Relaxed structures from a DFT study of vanadium on Zr's site in free-standing monolayer ZrNCl (β)

They can include metastable forms and reference structures, such as a clean host or a free molecule. Learned potentials proposed many of the starting structures, and made any amorphous part.

A slab (Cl54N54VZr53, charge -1, net moment 2 μB), relaxed in rev-vdW-DF2:
162
Lattice="16.242 9.3773 0 -16.242 9.3773 0 0 0 22" pbc="T T F"
Cl -3.62 2.09 7.879
Cl 0 2.103 7.858
Cl 3.62 2.09 7.879
Cl -9.013 5.204 7.893
Cl -5.412 5.213 7.895
Cl -1.808 5.225 7.883
Cl 1.808 5.225 7.883
Cl 5.412 5.213 7.894
Cl 9.013 5.204 7.893
Cl -14.421 8.326 7.858
Cl -10.813 8.33 7.883
Cl -7.214 8.334 7.897
Cl -3.611 8.34 7.897
Cl 0 8.347 7.893
Cl 3.611 8.34 7.897
Cl 7.214 8.334 7.897
Cl 10.813 8.331 7.883
Cl 14.421 8.326 7.858
Cl -9.021 11.458 7.894
Cl -5.417 11.457 7.897
Cl -1.808 11.461 7.895
Cl 1.808 11.461 7.895
Cl 5.417 11.457 7.897
Cl 9.021 11.458 7.895
Cl -3.621 14.576 7.883
Cl 0 14.575 7.879
Cl 3.621 14.576 7.883
Zr -1.795 1.036 9.68
Zr 1.795 1.036 9.68
Zr -7.212 4.164 9.71
Zr -3.6 4.162 9.706
Zr 0 4.171 9.688
Zr 3.6 4.162 9.706
Zr 7.212 4.164 9.71
Zr -12.629 7.292 9.688
Zr -9.02 7.291 9.708
Zr -5.41 7.291 9.713
Zr -1.804 7.297 9.708
Zr 1.804 7.297 9.708
Zr 5.41 7.292 9.713
Zr 9.02 7.291 9.708
Zr 12.629 7.292 9.688
Zr -10.838 10.414 9.706
Zr -7.223 10.416 9.713
Zr -3.61 10.424 9.713
Zr 0 10.427 9.71
Zr 3.61 10.424 9.713
Zr 7.223 10.416 9.713
Zr 10.838 10.414 9.706
Zr -5.418 13.544 9.708
Zr 5.418 13.544 9.708
Zr -1.805 13.556 9.706
Zr 1.805 13.556 9.706
Zr 0 16.682 9.68
N 0 0 10.074
N -1.794 3.126 10.135
N 1.794 3.126 10.135
N -10.82 6.247 10.149
N 10.82 6.247 10.15
N 0 6.261 10.149
N -12.638 9.368 10.135
N 12.638 9.368 10.135
N -1.81 15.638 10.135
N 1.81 15.638 10.135
N -5.409 3.123 10.151
N 5.409 3.123 10.151
N -7.214 6.249 10.159
N -3.606 6.249 10.157
N 3.606 6.249 10.156
N 7.214 6.249 10.159
N -9.027 9.375 10.157
N -5.414 9.377 10.162
N -1.805 9.383 10.159
N 1.805 9.383 10.159
N 5.414 9.377 10.162
N 9.027 9.375 10.157
N -7.223 12.5 10.159
N -3.609 12.507 10.157
N 0 12.509 10.151
N 3.609 12.507 10.157
N 7.223 12.5 10.159
N -1.737 1.003 11.833
N 1.737 1.003 11.833
N 0 16.749 11.833
N -7.21 4.163 11.879
N -3.596 4.157 11.872
N 0 4.17 11.857
N 3.596 4.157 11.872
N 7.21 4.163 11.879
N -12.631 7.292 11.858
N -9.021 7.291 11.878
N -5.408 7.29 11.883
N -1.803 7.297 11.878
N 1.803 7.297 11.878
N 5.409 7.29 11.883
N 9.021 7.291 11.878
N 12.63 7.292 11.858
N -10.844 10.413 11.872
N -7.224 10.416 11.883
N -3.609 10.426 11.883
N 0 10.429 11.879
N 3.609 10.426 11.883
N 7.224 10.416 11.883
N 10.844 10.413 11.872
N -5.418 13.544 11.878
N 5.418 13.544 11.878
N -1.802 13.562 11.872
N 1.802 13.562 11.872
V 0 0 12.123
Zr -5.395 3.115 12.321
Zr -1.773 3.081 12.305
Zr 1.773 3.081 12.304
Zr 5.395 3.115 12.321
Zr -7.215 6.248 12.329
Zr -3.599 6.238 12.327
Zr 0 6.244 12.324
Zr 3.599 6.238 12.327
Zr 7.215 6.248 12.329
Zr -10.835 6.255 12.324
Zr 10.835 6.255 12.324
Zr -12.687 9.372 12.305
Zr -9.04 9.376 12.327
Zr -5.414 9.377 12.331
Zr -1.803 9.382 12.329
Zr 1.803 9.382 12.329
Zr 5.414 9.377 12.331
Zr 9.04 9.376 12.327
Zr 12.687 9.372 12.305
Zr -7.224 12.502 12.329
Zr -3.602 12.519 12.327
Zr 0 12.525 12.321
Zr 3.602 12.519 12.327
Zr 7.224 12.502 12.329
Zr -1.782 15.679 12.305
Zr 1.782 15.679 12.305
Cl -3.578 2.066 14.114
Cl 0 2.064 14.075
Cl 3.578 2.066 14.114
Cl -9.018 5.207 14.14
Cl -5.404 5.201 14.14
Cl -1.797 5.206 14.131
Cl 1.797 5.206 14.131
Cl 5.404 5.201 14.14
Cl 9.018 5.207 14.14
Cl -14.455 8.346 14.075
Cl -10.835 8.331 14.131
Cl -7.219 8.332 14.142
Cl -3.606 8.337 14.142
Cl 0 8.342 14.14
Cl 3.606 8.337 14.142
Cl 7.219 8.332 14.142
Cl 10.835 8.331 14.131
Cl 14.454 8.345 14.076
Cl -9.036 11.457 14.14
Cl -5.417 11.463 14.142
Cl -1.802 11.475 14.14
Cl 1.802 11.475 14.14
Cl 5.417 11.463 14.142
Cl 9.036 11.456 14.14
Cl -3.61 14.596 14.131
Cl 0 14.623 14.114
Cl 3.61 14.596 14.131
